DFT results

r²SCAN-L run on InGaN2 in R-3m finished: average volume per atom = 11.1 A^3/atom
r²SCAN+rVV10 run on PdMn in P4/mmm finished: mean density of states in a window of roughly ±0.4 eV centred on EF = 0.323 states/eV per atom, maximum site-projected spin moment = 4.218 μB, mL (most magnetic element) = 0.005 μB; vs experiment: PdMn (CuAuI type, P4/mmm): ordered moment = 4.4 μB (for Mn, 298 K, neutron diffraction)
evGW0@PBEsol run on C6H10S6 in C2, at 6 gigapascals finished: calculated electronic band gap = 3.03 eV
HSE06 run on BaGa4O7 in Pmn21, +1% biaxial strain in the (001) plane finished: first-shell O bond distance (max.) = 1.895 angstrom
PET-MAD-S 1.6 (machine-learned potential) run on Pb2HgSnSe2S2 in Pm finished: minimum optical phonon frequency ω_min at the Γ point (imaginary modes negative) = -64.31 cm⁻¹
PBEsol run on LiNa5SbAs in R3m finished: average volume per atom = 25.8 A^3/atom
GFN1-xTB (tight binding) run on GeSiC2 in R3m, at 1.5 GPa finished: calculated electronic band gap = 0.00 eV
PBEsol run on LuCu2Ni2In in P-4m2 finished: mean density of states in a window of roughly ±0.4 eV centred on EF = 0.614 states/eV per atom
PBEsol run on Ge7Si in P-43m finished: incompressibility = 72 GPa
r²SCAN run on ScZn2LiO4 in I-42m finished: formation energy = -2.37 eV atom⁻¹
HSE06 run on Cu3AgPd2 in P4/mmm finished: average volume per atom = 13.9 A^3/atom
r²SCAN run on Sn2GeSe3 in C2/c finished: average volume per atom = 25.7 A^3/atom
PBEsol run on Cu3Au in Pmm2 finished: Debye temperature ΘD from the average sound velocity = 273.7 K; vs experiment: Cu3Au (phase not stated): Debye temperature = 285 K (calorimetric, limit T to 0 K)
r²SCAN run on CuPtCo5 in I4mm, shear strain of +2.25% between the [110] and [001] directions finished: net magnetic moment μ = 1.39 μB/atom
r²SCAN run on CuAlPt2W2 in P21/m finished: calculated electronic band gap = 0.00 eV
HSE06 run on Zn3GeS4 in Pmm2 finished: calculated lowest direct bandgap = 2.506 eV, hole eff. mass (directional harmonic avg.) = 0.794 m_0
PBEsol run on Cd2InVAs4 in I-4 finished: average volume per atom = 25.8 A^3/atom
HSE06 run on Sc4CdCu2Zn in R-3m, +1.5% biaxial strain in the (0001) plane finished: mean density of states in a window of roughly ±0.2 eV centred on EF = 0.576 states/eV per atom, energy difference ΔE with respect to the unstrained lattice = 4.802 meV per atom, average in-plane normal stress (+ tensile, − compressive) = 2.587 GPa
r²SCAN run on Ti2WZr2C5 in R-3m finished: mean density of states in a window of roughly ±0.4 eV centred on EF = 0.228 states/eV per atom
HSE06+D3 run on Te2O2SeS in Pm, (001)-plane biaxial strain: -2% finished: calculated lowest direct bandgap = 2.680 eV, median photon energy hν for optical transitions = 5.316 eV
PBEsol run on AuRh2Ge in Fm-3m finished: formation energy = -0.14 eV atom⁻¹
GW (G0W0 from r²SCAN) run on Cd2Zn3Se3Te2 in R3m finished: calculated lowest direct bandgap = 0.995 eV
PBEsol run on Fe5ZrHf4 in P4/mmm finished: elastic stiffness coefficient c33 = 344.3 GPa, elastic stiffness coefficient c44 = 63.36 GPa, Poisson's ratio (Voigt–Reuss–Hill average) = 0.306, speed of sound (longitudinal, polycrystalline) = 4.949 km/s, speed of sound (shear waves, polycrystal) = 2.616 km/s, Debye temperature ΘD from the average sound velocity = 353.5 K
LDA run on Cd2HgS2Se in P3m1 (remark: without LO-TO splitting) finished: highest optical phonon frequency at Γ = 289 cm⁻¹
PBEsol run on FePd2Ni in P4/mmm, (001)-plane biaxial strain: +2% finished: average volume per atom = 13.1 A^3/atom
AM05 run on ZnMn6Ge in P-6m2 finished: net magnetic moment μ = 0.75 μB/atom
PBEsol run on LaOsAl4 in Pmma finished: mean density of states in a window of roughly ±0.4 eV centred on EF = 0.417 states/eV per atom
r²SCAN+D3(BJ) run on C6H14Cl4CoSb2 in P21/c finished: average volume per atom = 12.8 A^3/atom
LDA run on TiTa2CrN4 in R3m (remark: doubtful: it includes the strain energy of another functional's geometry) finished: formation energy = -1.64 eV atom⁻¹
HSE06 run on ZrNbNi12Sb2 in I4/mmm finished: calculated electronic band gap = 0.00 eV
r²SCAN run on FeCdC2O6 in R-3, ferromagnetically ordered finished: maximum site-projected spin moment = 3.592 μB
PET-OMat-S (machine-learned potential) run on CuKRbP in P21/m finished: formation energy = -0.32 eV atom⁻¹